Computed values

Formula  System  Method  Remark  Electrostatic potential jump at a sheet electron density of 3×10¹³ cm⁻² [mV]
a 3-layer stack of WS2 in AbA BcB AbA stacking  sites lettered from the bottom, anions in capitals, doped by two symmetric gates, carriers at 300 K, atoms held fixed, steps are vacuum above minus below, each extrapolated to the plane midway between the outermost atoms  r2SCAN+rVV10  this method missed its lab check  0.0